Computed values

When an O atom (bonded to 3 Ga; 2.55 Å from the defect) (the higher in coupling of 2 such) at an O vacancy holding one H (charge -1; as H on metal; the missing O was bonded to 3 Ga; nearest metals Ga at 1.6 Å, Ga at 1.9 Å, Ga at 2.4 Å, Ga at 3.2 Å and Ga at 3.5 Å) in non-crystalline Ga2O3 is calculated with r²SCAN (remark: such values missed their lab check; a learned potential made the glass; metals trap two of the electrons, and in HSE06 such forms are almost never as stable as charge +1), the quadrupole coupling C_Q of ¹⁷O is 6.12 MHz and the field-gradient asymmetry η is 0.21. When gaseous RuMe2 (name: dimethylruthenium) is calculated with binary-encounter-Bethe (BEB) theory on Hartree-Fock orbitals with an ωB97M-V threshold (remark: not checked against measurements; Hartree-Fock's electronic state may differ from DFT's), the total electron-impact ionization cross section at 8 eV is 0.0707 Å², the total electron-impact ionization cross section at 10 eV is 0.407 Å², the total electron-impact ionization cross section at 12 eV is 1.10 Å², the total electron-impact ionization cross section at 15 eV is 2.58 Å², the total electron-impact ionization cross section at 20 eV is 5.48 Å² and the total electron-impact ionization cross section at 30 eV is 9.14 Å².